Calculated properties

formula, space group, theory, remark, energy of mixing from MgCdF4 and MgPbF4 in the P4/mmm structure [meV/atom]
PbCdMg2F8, "I4/mmm, No. 139", DFT-LDA, doubtful: the cell and its end members may not have kept one structure, 14.18